Task: estimate the MACE-MPA-0+D3(BJ) (machine-learned potential) result for MgTe (space group Fm-3m).
Answer: B_0 47 GPa

Q: What does DFT-r2SCAN give for In2AlP3 (space group #156)?
A: The B_0 is 75 GPa.

Q: What does PET-OMAD-S+D3(BJ) (machine-learned potential) give for Sc5AlN6 (space group #12)?
A: The B_0 is 220 GPa.

Task: estimate the PBE+D3(BJ) result for SnGeSe4 (space group P-3m1).
Answer: B_0 37 GPa

Task: estimate the GFN1-xTB (tight binding) result for cubic BAs (space group F-43m).
Answer: B_0 158 GPa
As measured, it has a bulk modulus of 148 GPa (cubic).

Q: What does SevenNet-l3i5 (machine-learned potential) give for LaYCu2Sb4 (space group #99)?
A: The B_0 is 65 GPa.

Task: estimate the MACE-MPA-0 (machine-learned potential) result for ScCu2InO4 (space group #12).
Answer: B_0 118 GPa

Task: estimate the DFT (LDA) result for ordered In0.5Ga0.5Sb (space group #156).
Answer: B_0 50 GPa

Q: What does DFT-PBE give for TaMo3C4 (space group #221)?
A: The B_0 is 330 GPa.

Task: estimate the PET-OMat-S (machine-learned potential) result for YInN2 (space group #166).
Answer: B_0 155 GPa

Task: estimate the PET-OMat-S (machine-learned potential) result for MnPd6Ni5 (space group #123).
Answer: B_0 167 GPa

Q: What does SevenNet-0 (machine-learned potential) give for Ba2CaHf3O9 (space group #164)?
A: The B_0 is 165 GPa.

Q: What does DFT-r2SCAN give for aluminium tantalate (AlTaO4) (space group #141)?
A: The B_0 is 266 GPa.

Task: estimate the AM05 result for face-centered cubic ruthenium metal.
Answer: B_0 347 GPa
Experiment gives Ru (P63/mmc) a bulk modulus of 320.8 GPa (298 K, isothermal).

Task: estimate the MACE-MPA-0+D3(BJ) (machine-learned potential) result for sodium zinc orthosilicate (Na2ZnSiO4) (space group #20).
Answer: B_0 72 GPa

Q: What does MACE-MPA-0 (machine-learned potential) give for AsGa2Al3N6 (space group Cm)?
A: The B_0 is 139 GPa.

Task: estimate the DFT-PBEsol result for Hf2N2Se (space group #164).
Answer: B_0 172 GPa

Task: estimate the RPBE result for cubic rubidium germanium iodide.
Answer: B_0 15 GPa

Q: What does DFT-r2SCAN give for ordered Si0.5Ge0.5 (space group #166)?
A: The B_0 is 85 GPa.

Task: estimate the PET-OMAD-S (machine-learned potential) result for Na3BiSe4 (space group I-43m).
Answer: B_0 23 GPa

Q: What does DFT-r2SCAN give for marcasite-type RuP2 (space group Pnnm)?
A: The B_0 is 201 GPa.

Task: estimate the MACE-MPA-0 (machine-learned potential) result for Pt2AlCu9 (space group #123).
Answer: B_0 145 GPa

Task: estimate the SevenNet-l3i5 (machine-learned potential) result for HfZr2VN4 (space group #25).
Answer: B_0 252 GPa

Task: estimate the PET-OMat-S (machine-learned potential) result for Ti3In2Ga3 (space group P-6m2).
Answer: B_0 78 GPa